DFT results

1. acetic acid adsorbed on amorphous SiO2 with 4.1 F per nm², coverage 0.69 per nm², intact: r2SCAN+rVV10 (remark: one small patch, and a learned potential made the glass; the surface is metastable, as it has a lower form) deformation energy of the surface 0.10 eV, deformation energy of the adsorbate 0.02 eV, interaction energy of the deformed adsorbate and surface -0.79 eV, nonlocal dispersion term of the adsorption energy -0.40 eV
2. SiH3/Si(100)-p(2×2), clean surface with buckled dimers, coverage 0.85 per nm², intact: r2SCAN+rVV10 (remark: at best metastable, as a reacted form is lower in r2SCAN+rVV10) deformation energy of the surface 0.39 eV, deformation energy of the adsorbate 0.01 eV, interaction energy of the deformed adsorbate and surface -3.19 eV, nonlocal dispersion term of the adsorption energy -0.13 eV, zero-point energy change on adsorption 0.10 eV, highest harmonic wavenumber of the adsorbate 2218 cm-1
3. BuOH adsorbed on hydroxylated monoclinic HfO2(-111), with 2.3 terminal OH and 2.3 bridging OH per nm², coverage 0.76 per nm², intact: r2SCAN+rVV10 deformation energy of the surface 0.30 eV, deformation energy of the adsorbate 0.13 eV, interaction energy of the deformed adsorbate and surface -2.05 eV, nonlocal dispersion term of the adsorption energy -0.42 eV
4. MeOH adsorbed on hydroxylated α-Al2O3(0001), with 15.3 bridging OH per nm², coverage 0.73 per nm², intact: r2SCAN+rVV10 deformation energy of the surface 0.07 eV, deformation energy of the adsorbate 0.03 eV, interaction energy of the deformed adsorbate and surface -0.83 eV, nonlocal dispersion term of the adsorption energy -0.15 eV, zero-point energy change on adsorption 0.05 eV, highest harmonic wavenumber of the adsorbate 3175 cm-1
5. hexafluorobutadiene adsorbed on β-Si3N4(0001) with 6.0 NH2 and 6.0 NH per nm², coverage 0.67 per nm², intact: r2SCAN+rVV10 deformation energy of the surface 0.01 eV, deformation energy of the adsorbate 0.02 eV, interaction energy of the deformed adsorbate and surface -0.47 eV, nonlocal dispersion term of the adsorption energy -0.29 eV